Calculated properties

r2SCAN+D3(BJ) predicts that Br<sub>Te</sub> (site 2 of 5) in trigonal Pt<sub>4</sub>TiSe<sub>5</sub>Te<sub>5</sub> [P3m1, No. 156] (on 1 of 15 sublattice sites) has an energy of substitution of 0.21 eV.
r2SCAN predicts that Sn<sub>Ag</sub> in chalcopyrite AlAgS<sub>2</sub> (on 1 of 8 sublattice sites) has an energy of substitution of 2.45 eV.
HSE06 predicts that P<sub>Se</sub> (site 6 of 6) in trigonal PtZrHfSe<sub>6</sub> [P3m1, No. 156] (on 1 of 24 sublattice sites) (remark: doubtful: it includes the strain energy of another functional's geometry) has an energy of substitution of 1.15 eV.
AM05 predicts that Mo substituting for Cr in Ta3W4Cr [P4/mmm] (1 in 4) (remark: doubtful: it includes the strain energy of another functional's geometry) has an energy of substitution of -0.44 eV.
HSE06 predicts that Ti<sub>Ge</sub> in tetragonal GeS<sub>2</sub> [I-42d, No. 122] (on 1 of 10 sublattice sites) has an energy of substitution of -2.31 eV.
PBEsol predicts that Gd<sub>Mo</sub> in α-MoB<sub>2</sub> (on 1 of 8 sublattice sites) has an energy of substitution of -1.07 eV.
PBEsol gives As<sub>Se</sub> in rhombohedral Zn<sub>2</sub>Hg<sub>2</sub>SeTe<sub>3</sub> [R3m, No. 160] (on 1 of 4 sublattice sites) an energy of substitution of 1.22 eV.
rVV10 predicts that In<sub>Bi</sub> (next to 2 S and 4 Te) in triclinic Bi<sub>2</sub>Sb<sub>4</sub>STe<sub>8</sub> [P1, No. 1] (on 1 of 4 sublattice sites) has an energy of substitution of -0.01 eV.
r2SCAN+SOC gives Nb<sub>Zr</sub> in tetragonal InTiZr<sub>2</sub> [P4/mmm, No. 123] (on 1 of 16 sublattice sites) an energy of substitution of 0.41 eV.
PET-MAD-S 1.6 (machine-learned potential) predicts that Cd<sub>Ta</sub> in tetragonal MoTaN [P4/nmm, No. 129] (on 1 of 8 sublattice sites) has an energy of substitution of 3.39 eV.
PBEsol predicts that Pd<sub>Si</sub> in trigonal TaSi<sub>2</sub> [P3<sub>2</sub>12, No. 153] (on 1 of 18 sublattice sites) has an energy of substitution of 0.95 eV.
r2SCAN gives Cl substituting for I (next to 2 Mg and 1 Sr) in a sheet of SrMg2I6 (1 in 18) an energy of substitution of -0.92 eV.
r2SCAN gives Na<sub>Ca</sub> in trigonal Al<sub>2</sub>LaCaSi<sub>2</sub> [P-3m1, No. 164] (on 1 of 4 sublattice sites) an energy of substitution of 1.52 eV.
SOGGA11 gives Mn substituting for Ge in alpha-GeSe [Pnma] (1 in 16) (remark: doubtful: it includes the strain energy of another functional's geometry) an energy of substitution of -0.86 eV.
MACE-MPA-0 (machine-learned potential) predicts that Hf substituting for Ti in ZrTiGe [I4/mmm] (1 in 10) has an energy of substitution of 0.35 eV.
PET-MAD-S 1.6 (machine-learned potential) gives Zn<sub>Ir</sub> (next to 1 Cr and 11 Ir) in tetragonal Ir<sub>8</sub>Cr [I4/mmm, No. 139] (on 1 of 24 sublattice sites) an energy of substitution of 0.01 eV.